Within r2SCAN, gadolinium tantalate in P2/c, monoclinic (species: Ge, start: crystal) is found to have an energy liberated on absorbing solid Ge of 0 eV per Ge atom and a first-stage gravimetric Ge uptake capacity of 0.0 %.